Calculated properties

crystal & symmetry & case & theory & remark & result & expt. \\
\hline
polar orthorhombic HfO2 (space group 29) with cation-site Sc at 12.5% and compensating O vacancies on 3.12% of the O sublattice & - & (001)-oriented film at -2% biaxial strain, single Hf28Sc4O62 special quasirandom structure, lowest unconstrained polarization-switching path found for 32 formula units & HSE06 on r2SCAN+rVV10 geometries & not checked against measurements; the path passes a structure below both polar states & transition-state energy for polarization switching, relative to the initial polar state 26.3 meV per formula unit & - \\
CH3NC(CH3)(O)NCH2* → CH3NC(CH3)O* + CH2N* on Co(0001) & - & - & r2SCAN+rVV10//rev-vdW-DF2 & not checked against measurements & energy of reaction with all species adsorbed separately -1.31 eV & - \\
α-cristobalite SiO2(101) with 4.9 single silanols per nm² & - & band of the Si-O stretch of O bonded to Hf and Si (mixed with the Hf-O stretch of O bonded to Hf and Si; bend of OH bonded to Si; one mode per cell) at the reacting site after the step Si-O-H* + HfCl4 → Si-O-HfCl3* + HCl (earlier: SiCl4 binds at O-H and loses Cl as HCl, then H2O replaces the grafted group's Cl with OH, releasing HCl (three times)), 1.6 nm² cell & rev-vdW-DF2 & the product may have lower forms & mean internuclear distance r of the bonds taking part in the stretch 1.642 angstrom & - \\
Mo2N & I41/amd & free-standing 1.12 nm thick (101) film, 18 atomic layers, both faces Mo-terminated and cut 0.94 Å above the next Mo/N layer, 300 K, current along [010], by projection on atomic spheres & r²SCAN & - & G_layer/G_total (ballistic, layer 7 from the top, Mo) 9.2 %; G_layer/G_total (ballistic, layer 8 from the top, Mo) 6.6 %; G_layer/G_total (ballistic, layer 9 from the top, N) 1.0 % & - \\
wurtzite GaN & P63mc & Fe_i center, q = +1, S = 3/2, without phonon–carrier scattering, orientational average & HSE06 (partly with r2SCAN force constants) + T-matrix and Boltzmann transport & the same calculation in r2SCAN missed its lab check on dopants that give free carriers; the defect's scattering is probably a little low; leaves out scattering by the defect's spin or reorientation & critical defect density nc for a 10% loss of lattice thermal conductivity (LTC) at room temperature 6.1e+18 cm⁻³; critical defect density nc for a 50% loss of lattice thermal conductivity (LTC) at room temperature 8.8e+19 cm⁻³ & - \\
NH2/NH-terminated a-Si3N4 (4.3 NH2 nm⁻², 4.3 NH nm⁻²) & - & etch step (*N)3SiF + HF(g) + HF(g) → (*N)2SiF2 + *NH + HF(g) (HF breaking the Si-N back bond, with a second HF as the proton's relay), Si site with initial bond lengths Si-F 1.60 Å and Si-N 1.73, 1.76, 1.78 Å, breaking the 1.78 Å bond, 1.16 nm² cell & r2SCAN+rVV10 & this method missed its lab check on barriers; a higher saddle may lie on the way; its edge-sharing tetrahedra may be unusually reactive; one patch of a glass that a learned potential made; one site of one small amorphous model; the surface is metastable, as it has a lower form & E(TS) − E(separated reactants) -0.86 eV; reverse barrier from the adsorbed products 1.72 eV & - \\
MoS2 & - & recoil event initiated on the sulfur sublattice, 2H polytype (3 Mo neighbours), 150-atom box at 0 K on the r2SCAN+rVV10 lattice, knock-on aimed ~3° off one bond, into its partner, 3° from head-on at a bonded neighbour, 47° from the c axis, clearing the Mo atom 2.4 Å ahead by 0.1 Å, single 24.8 eV knock-on run & r2SCAN molecular dynamics & - & PE at 3.71 fs, referenced to the perfect lattice 2.22 eV; PE at 5.69 fs, referenced to the perfect lattice 6.56 eV; PE at 7.98 fs, referenced to the perfect lattice 14.77 eV; PE at 12.42 fs, referenced to the perfect lattice 15.25 eV; PE at 18.01 fs, referenced to the perfect lattice 3.32 eV; PE at 26.26 fs, referenced to the perfect lattice 6.06 eV & - \\
monoclinic ZrO2 & - & Si_Zr-N_O complex, charge 0, spin 1/2, on the O site with 4 Zr at a mean 2.21 Å, about C1 symmetry, nucleus: Zr with 6 O at 2.00 to 2.27 Å and 1 N at 2.86 Å, 2.86 Å from the atom with the most spin & r2SCAN on HSE06 geometries & this charge is never the stable one; the isotropic part lacks core polarization; in a test radical the isotropic part was over 25% off the all-electron value & Zr-91 spin-dipolar hyperfine constant A_dip (A∥ = A_iso + 2A_dip) -1.31 MHz & - \\
near-interface V_Al in a pseudomorphic Al0.5Ga0.5N/GaN(0001) heterostructure & - & 1.6 Å into the Al0.5Ga0.5N from interface 1, the Ga face, (0001), of GaN against Al0.5Ga0.5N, at a site bonded to 4 N, Fermi level at the VBM of GaN, against fcc Al & HSE06 & one site in one model; a broken-symmetry spin state; a hybrid's energy for a metal is a doubtful reference; not checked against measurements & formation energy of the defect with charge q = +1 8.95 eV & - \\
Rh & Fm-3m & (430) surface, unreconstructed, vicinal to (110) & PBEsol & not checked against measurements & WF 4.7 eV & Rh (fcc, Fm-3m): work function 4.98 eV (298 K) \\
Ru2Al3 & I4/mmm & free-standing (110) slab, 1.09 nm thick,, conduction along [1-10] at 300 K, 5 atomic planes thick & PBEsol on rescaled r2SCAN geometries & not checked against measurements & Sharvin conductance per width GSh/W at a Fermi-level offset of -0.2 eV 7.36 G₀/nm; Sharvin conductance per width GSh/W at a Fermi-level offset of -0.1 eV 6.16 G₀/nm; Sharvin conductance per width GSh/W at a Fermi-level offset of +0.1 eV 5.70 G₀/nm; Sharvin conductance per width GSh/W at a Fermi-level offset of +0.2 eV 4.94 G₀/nm & - \\
the aqueous oxidation of the Si-Si bond of SiF3-SiH3 (a cluster model of silicon) by H2O2 with HF & - & 3 further explicit waters, etchant at 1 mol/L, its parts already together, multistep oxidation & r2SCAN-D4/SMD//B3LYP-D4 & this method missed its lab check & reactant-complex free energy at 25 °C, referenced to the free reactants 28.1 kJ/mol; G(TS1) − ΣG(isolated reactants) at 25 °C (Si–O bond formation and 2 H transfers) 23.7 kJ/mol; ΔG of the adduct intermediate with respect to the separate reactants at 25 °C 17.3 kJ/mol; Gibbs energy of the second transition state relative to the separated reactants (2 Si-O bonds form, Si-Si breaks, O-O breaks and H transfer, 25 °C) 15.3 kJ/mol; relative Gibbs energy of the post-reaction complex (25 °C, separated reactants as zero) -548.0 kJ/mol & - \\
amorphous Si:H at 10 at.% H concentration (cell composition H12Si108) & - & reaction Si-Si + H2S → Si-SH + H-Si of one molecule with one Si-Si bond, typical homopolar bond of 2.29 Å, target Si with 1 H and 3 Si neighbours, departing Si with 4 Si neighbours making 103°, 113°, 123° with the bond & r2SCAN+rVV10 & a learned potential made the glass; other bonds change too; some cells of the glass have a lower form; the attacked bond doesn't fully break & zero-point vibrational energy correction to the reaction energy (isolated molecule and bare glass as reactants) 0.03 eV & - \\
atomic Cl on the stepped Ru(10-15) surface & - & 1.0 Cl atoms/nm², most stable site & rev-vdW-DF2 & - & vertical position of Cl above the clean surface's outermost atoms 1.84 angstrom; distance between Cl and the closest Ru atom 2.39 angstrom; atoms-in-molecules (AIM) charge of chlorine -0.45 e & - \\
TiSi2 & Fddd & random distribution of Ar on the Si sublattice, 9% of Si sites, equivalent to 6.2 per 100 total lattice sites & PBEsol & many defects may have changed form on relaxing & Fermi-level DOS per atom 0.44 states/(eV atom) & - \\
bilayer of α-In2Se3-type Ga2Te3 (fourfold side down) on α-In2Se3-type Ga2Te3 (fourfold side up) in AcBbA BaAcB stacking & - & stacking listed bottom to top, anions in uppercase & optB86b-vdW & not checked against measurements; rough, as the gap is nearly or fully closed; a layer's own planes slip at some shifts, so it may keep its form only by symmetry & Ev vs. top-surface vacuum level -5.223 eV; conduction band minimum relative to the top vacuum level -5.105 eV & - \\
amorphous InGaZnO4 slab bearing 6.9 OH per square nanometer of surface & - & band of the bend of OH bonded to Ga and In (the lower in wavenumber of 2 such; one mode per cell) at the reacting site after the step O-H* + O-MoO2Cl* → (O)2MoO2* + HCl (earlier: MoO2Cl2 binds at O-H and loses Cl as HCl), simulation cell of 1.2 nm² & r2SCAN+rVV10 & such values missed their lab check in r2SCAN+rVV10; one small patch, and a learned potential made the glass; the product may have lower forms & ω_harm 737 cm⁻¹; ω_harm (D in place of H) 543 cm⁻¹ & - \\
a-In-Ga-O (cation ratio In:Ga = 2:1) & - & In atom (bonded to 6 O; 2.30 Å from the defect) at an O vacancy (charge +2; the missing O was bonded to 4 In; nearest metals In at 2.3 Å, In at 2.4 Å, In at 2.5 Å, In at 2.8 Å and In at 3.0 Å) & HSE06 on r2SCAN geometries & such values missed their lab check, which had only other elements; a learned potential made the glass & ¹¹⁵In nuclear quadrupole coupling constant (C_Q) 259 MHz & - \\
interfacial Co in the Rh(111)/two-layer graphene coincidence supercell & - & solute coverage of one atom per 0.81 nm², surface unit cells matched 13:16, relative rotation 13.9°, -1.6% and -1.6% strain on graphene & r2SCAN+rVV10 & not checked against measurements; an idealized interface, with no sites tried inside the graphene & min E_seg vs. substitutional solute in bulk Rh (E_seg < 0: segregation favored) -0.29 eV & - \\
the reaction Si2H6* → SiH3SiH2* + H* on Ru/Si-terminated CsCl-type RuSi(110) precovered with 2.1 tmm per nm² & - & 0.97 nm² cell, tmm: trimethylenemethane & harmonic transition-state theory on r2SCAN+rVV10//rev-vdW-DF2 & the same calculation in rev-vdW-DF2 missed its lab check on clean surfaces' barriers; an adsorbate has partly split; it may split as it lands & log10 k_fwd (s⁻¹) at 200 °C 7.4; log10 k_fwd (s⁻¹) at 300 °C 8.5; log10 k_fwd (s⁻¹) at 400 °C 9.2 & - \\
Al4Sb3As & P-43m & Pb on Al's site, an ordered alloy, with the pure elements as reservoirs & HSE06 & not checked against measurements & formation energy with the Fermi level at midgap 1.46 eV; q minimizing the formation energy E_f(q) at EF = Eg/2 above the VBM 1 e; defect formation energy at the valence band maximum (q = +1) 0.75 eV; defect formation energy at the valence band maximum (q = 0) 1.76 eV; defect formation energy at the valence band maximum (q = -1) 3.05 eV & - \\
reaction SiH3N(CH3)2* → N(CH3)2* + SiH3* on Si-terminated IrSi(011) (axes b < a < c) precovered with 5.1 F per nm² & - & A = 1.57 nm² & rev-vdW-DF2 & this method missed its lab check on clean surfaces' barriers; it may split as it lands; the surface itself rearranges; only an estimate, as no saddle converged & intrinsic activation energy of the surface step, from the adsorbed reactant 0.87 eV & - \\
pristine (100) facet of Cu & - & ordered monolayer of the thiol C6H5F9S (R-SH → RS* + ½ H2, R = 1H,1H,2H,2H-perfluorohexyl), 2.25 × 10¹⁴ molecules/cm², 1 per cell & r2SCAN+rVV10 on rev-vdW-DF2 geometries & this kind of calculation missed its lab check; without the metal adatoms that real thiolates bind; such changes were mostly too negative & Φ_coated − Φ_uncoated -0.67 eV & - \\
diamond-cubic Ge & Fd-3m & V_Ge-N_Ge complex, at the measured lattice, charge -2, spin 1/2, about Cs symmetry, nucleus: Ge with 4 Ge at 2.46 to 2.50 Å, 4.44 Å from the atom with the most spin, mean of 2 alike & DD-PBE0 on HSE06 geometries & probably depends on the cell's size; sensitive to the k-mesh & spin-up minus spin-down electron count in the atom's Voronoi cell 0.015 electrons & - \\
amorphous CaMgSi2O6 & - & one H2 molecule, at one cell's bottleneck, in a ring of 1 Ca, 2 Mg, 2 Si and 5 O atoms, centred 1.73 Å from the nearest atom of the undisturbed glass, closest contact H to O 1.81 Å & PBE0-D3(BJ) on r2SCAN+rVV10 geometries & not checked against measurements; a learned potential made the glass & ETS − E_gas for permeation (TS: highest point of the easiest path through the glass, gas: free-gas reference state) 1.28 eV; migration energy Em (deepest site to the peak of the lowest-barrier path across the glass) 1.25 eV & - \\
SiHCl3 adsorbed on Ni-terminated δ-Ni2Si(100) (axes b < a < c) precovered with 2.9 PF3 per nm² & - & 1.05 nm² cell & optB88-vdW//rev-vdW-DF2 & the same calculation in rev-vdW-DF2 missed its lab check on clean surfaces; the layer rearranges into a higher form than its reference, and a lower one may exist; an adsorbed state may be short-lived; it may split as it lands & Ead (negative = bound) -1.31 eV; change in adsorbate binding energy from the clean surface (positive = weakened, negative = strengthened) 0.21 eV & - \\
AlSb & F-43m & Si substituting for Al at the Sb core of a 30° Shockley partial, Burgers vector 1/6⟨112⟩, line along ⟨110⟩, glide plane (111), core structure: glide set, with its core atoms paired along the line, one defect per 17.5 Å of line & r²SCAN & - & nearest-neighbor distance of Si at the dislocation core, charge state -1 2.56 angstrom; net atomic charge of Si at the dislocation core from Löwdin population analysis, charge state -1 0.06 e; distance r from the core center, most stable site, charge state -1 3.6 angstrom; Voronoi excess volume, before segregation, of its most favourable core site at charge -1 -0.3 % & - \\
ZnS & F-43m & substitutional P on the S site at a perfect screw dislocation, Burgers vector 1/2⟨110⟩, line along ⟨110⟩, core structure: shuffle set, in the middle of a six-membered ring, one defect per 15.2 Å of line & r²SCAN & - & dNN(P), bulk, q = -1 2.26 angstrom; Lowdin charge of P, bulk defect in charge state -1 -1.49 e & - \\
clean Y2O3(111) surface of the bixbyite phase & - & reaction YCl3* + CH3CN(g) → YCl3(CH3CN)* at a top Y atom (originally bonded to 5 O), cell area 1.94 nm² & ωB97M-V//r2SCAN+rVV10 & not checked against measurements; a state may be metastable & reaction energy ΔE for taking up the ligand -0.16 eV & - \\
chlorinated (110) surface of rutile TiO2 bearing 2.6 Cl/nm² at terminal sites and 2.6 Cl/nm² at bridging sites & - & etch step *TiCl2 + HCl(g) → *TiCl2-Cl + H (on 1 O), where Cl is shared with Ti (HCl splitting its H-Cl bond), reactant geometry around one Ti of the site: r(Ti-O) = 1.83, 1.84, 1.96, 2.01 Å, r(Ti-Cl) = 2.47, 2.50 Å, in-plane cell area 1.15 nm² & r2SCAN+rVV10 & not checked against measurements; includes the strain of a crowded layer; sensitive to the slab's thickness & pre-reaction adsorption energy, negative for a bound state -0.68 eV & - \\
pristine Mo(110) slab & - & band of the rock of CH3 bonded to Mo and Si (the 3rd highest in wavenumber of 3 such; one mode per cell) at the reacting site before the step Cl* + SiMe3* → SiMe3Cl (earlier: SiMe3Cl dissociates at its bond to Cl), simulation cell of 1.1 nm² & r2SCAN+rVV10 & such values missed their lab check in r2SCAN+rVV10 & ω_harm 709 cm⁻¹; ω_harm (D in place of H) 536 cm⁻¹ & - \\
Ge dangling bond back-bonded to three Ge atoms near the Al2O3/Ge(001) interface & - & 0.7 Å into the Ge from interface 1, the upper (001) face of Ge against Al2O3, total charge 0, reaction: Ge-H + H2O → Ge-OH + H2 & HSE06 & one path at one site in one model; an end point may not be fully relaxed; more than one step, with one saddle converged; not checked against measurements & energy at the top of the reaction barrier, taking the isolated uncharged passivated site plus H2O in vacuum as zero 1.71 eV & - \\